First-principles data

r²SCAN predicts that CoPtNiSi6 [P3m1, no. 156] has a calculated E_gap of 0.00 eV.
M06-2X gives CdI2-type SiS2 [P-3m1] a calculated E_gap of 4.44 eV.